DFT results

transition-state theory on rev-vdW-DF2//r²SCAN+rVV10 run on a-Al2O3 (7.2 OH/nm²), H2O adsorbed on a full inhibitor layer of butylphosphonic acid (bound by BuPO3H2 + OH* → PC4H10O3* + H2O; 5.4 per nm²), 1.11 nm² surface unit cell, gas-phase pressure of 10 Pa (remark: r2SCAN+rVV10 missed its lab check on layers' densities and losses; one patch of a glass that a learned potential made; the reference surface relaxed to a lower form; the slab has a lower form) finished: log10 of the equilibrium fractional coverage by the intact molecule at 250 °C, ignoring reactions = -8.5
rev-vdW-DF2//r²SCAN+rVV10 run on AlMe2Cl adsorbed on bare monoclinic HfO2(001), adsorbed without dissociation, 0.95/nm² (remark: not checked against measurements; the surface is metastable, as it has a lower form; a bond of the surface opens) finished: E_ads (vs. ½ [AlMe2Cl]2) = -2.26 eV
DFT-r2SCAN run on cubic molybdenum (space group Im-3m, No. 229), C substituting for Mo in an off-center position (remark: not checked against measurements) finished: defect formation energy relative to the lowest-energy C site = 1.46 eV
DFT-r2SCAN run on metal-insulator-metal stack (monoclinic HfO2(010), Mo(110) electrodes, O excess of 5.6 atoms/nm²), O atom (bonded to 4 Hf at 2.12 to 2.40 Å; 2.2 Å from the defect's centre; 4.0 Å into the monoclinic HfO2(010) from the electrode's outer plane) at an O vacancy (1.9 Å into the monoclinic HfO2(010) from the electrode's outer plane) in a stack (remark: one small model of the interface) finished: ground-state net Bader charge on the oxygen atom = -1.41 e, change in the atom's electron count on creating its core hole, for bands within about 1 eV of the Fermi level = 0.00
LAK with a full core hole on r²SCAN geometries run on amorphous InGaZnO4, O atom (neighbours Ga at 1.87 Å (which has 4 O), Ga at 1.96 Å (5 O), Ga at 2.02 Å (6 O), In at 2.21 Å (6 O)), pristine structure from quench run 4, 1 eV line broadening, absolute energy scale set by the measured peak of ZnO (remark: not checked against measurements; a learned potential made the glass) finished: cross section at the 1st of 2 maxima in the O K-edge NEXAFS spectrum = 1.06 Mb, O K-edge XANES peak height (absolute cross section, 2nd of 2 peaks) = 0.84 Mb
r²SCAN+rVV10 run on Si(110), with one H on each top Si atom, etch step (*Si)(*SiH)2SiH + HF(g) → (*SiH)2SiHF + *SiH (HF breaking the Si-Si back bond), 1.25 nm² cell finished: outward dipole moment of the cell at the TS relative to the unreacted surface = -0.05 e Å, Hirshfeld charge on the reacting F atom at the transition state = -0.07 e, Hirshfeld charge on the reacting H atom at the transition state = 0.09 e, μ_⊥(products adsorbed) − μ_⊥(initial surface) per cell, positive toward the vacuum = -0.09 e Å
r²SCAN ΔSCF run on rhombohedral lanthanum aluminium oxide (space group R-3c, No. 167), interstitial H (H_i), charge -1, atom: O with 2 Al at 1.92 Å and 4 La at 2.45 to 2.95 Å, 2.1 Å from the defect (remark: such values missed their lab check) finished: binding-energy shift of the O 1s photoemission peak from its position in the defect-free material = -0.36 eV, initial-state contribution to the O 1s core-level shift relative to the perfect crystal = -0.23 eV, final-state contribution to the O 1s core-level shift relative to the perfect crystal = -0.13 eV
r²SCAN+rVV10 run on a free-standing (101) film of 8 cation layers cut from polar orthorhombic (Pca21) Hf0.5Zr0.5O2, polar axis c, Hf and Zr in alternate planes, bare (remark: not checked against measurements) finished: effective coordination number (ECN) in cation layer 7, counting from the positively polarised face = 6.1, effective coordination number (ECN) in cation layer 8, counting from the positively polarised face = 4.8
r²SCAN ΔSCF on HSE06 geometries run on SiO2 film on the Si(111) substrate, Si atom (bonded to 3 O at 1.61 to 1.65 Å and 1 Si at 2.45 Å; 1.2 Å from the defect's centre; 5.4 Å into the amorphous SiO2 from the interface) at an O vacancy (charge 0; 5.6 Å into the amorphous SiO2 from the interface) in a stack (remark: atoms' shifts narrowly missed their lab check; one small model of the interface; the frozen core made Si's shifts 12% too large in test molecules; includes this model's interface dipole) finished: Si 2p BE shift (zero at the mean line inside defect-free Si) = 3.44 eV
r²SCAN+rVV10 run on adsorbed SiI4 on the NH-terminated TiN(111) surface, with NH groups occupying all of the next N positions, adsorbed without dissociation, 1.08/nm² (remark: an idealized termination) finished: d_min(H···I) for N-H···I hydrogen bonds donated by the surface = 2.88 angstrom, largest I-Si bond length change upon adsorption = 0.087 angstrom
r²SCAN-D4//ωB97X-D3(BJ) run on formation of the loosely bound complex GaH(NH3)⁻ and a free H atom by DEA to GaH2(NH3) in the gas phase (remark: not checked against measurements) finished: E_th (thermochemical, 0 K) = 2.06 eV
DFT-PBEsol run on monoclinic Hf0.5Zr0.5O2 (P21/c) alloyed with Sc and Nb at 12.5% and 12.5% of the metal sites, respectively, 0 GPa, Hf12Zr12Sc4Nb4O64 quasirandom supercell, single configuration (remark: not checked against measurements) finished: pseudocubic short-axis length = 5.083 angstrom, second-longest pseudocubic lattice parameter = 5.168 angstrom, length of the longest pseudocubic cell edge = 5.258 angstrom
one-shot HSE06 on r²SCAN+rVV10 orbitals and geometries run on substrate-free alpha-Ga2O3 film (R-3c corundum) with (01-12) orientation and 8 layers of cations, 1 adsorbed HF per face per 27 Å² surface unit cell, indices based on a 5.0 × 5.0 × 13.4 Å unit cell (remark: not checked against measurements) finished: surface energy γ (mean of both faces, relative to the crystal and free HF at 0 K) = 0.40 J/m², energy relative to the bulk β (C2/m) phase and free HF at 0 K = 155.6 meV per cation, energy of the crystal that it was cut from relative to the bulk β (C2/m) phase = 72.4 meV per cation, adsorption energy per HF relative to the bare film (negative if favorable) = -1.646 eV
DFT-HSE06 run on N on O's site with added H near the interface of amorphous HfO2 on amorphous InGaZn4O7, 0.5 Å into the amorphous InGaZn4O7 from interface 1 (remark: one site in one model; the passivant doesn't stay bonded at the defect; its depth differs with its charge; not checked against measurements) finished: detachment energy of hydrogen as a free atom, with the charge state staying at +1 = 3.74 eV
scalar-relativistic ωB97M-V run on isolated neutral Na–W atom pair, lowest potential curve found, separated-atom asymptote set to zero (remark: not checked against measurements) finished: energy relative to the separated atoms at R = 0.25 Å = 7763.5 eV, energy relative to the separated atoms at R = 0.3 Å = 4952.8 eV, energy relative to the separated atoms at R = 0.35 Å = 3290.7 eV, energy relative to the separated atoms at R = 0.4 Å = 2279.6 eV, energy relative to the separated atoms at R = 0.45 Å = 1628.5 eV, energy relative to the separated atoms at R = 0.5 Å = 1184.0 eV
r²SCAN ΔSCF run on wurtzite GaN (space group P63mc), B on Ga's site next to F on N's site, charge 0, atom: N with 1 B at 1.61 Å and 3 Ga at 1.95 to 2.01 Å, 1.6 Å from the defect (remark: such values missed their lab check) finished: binding-energy shift of the N 1s photoemission peak from its position in the defect-free material = 0.22 eV, initial-state contribution to the N 1s core-level shift relative to the perfect crystal = 0.12 eV, final-state contribution to the N 1s core-level shift relative to the perfect crystal = 0.10 eV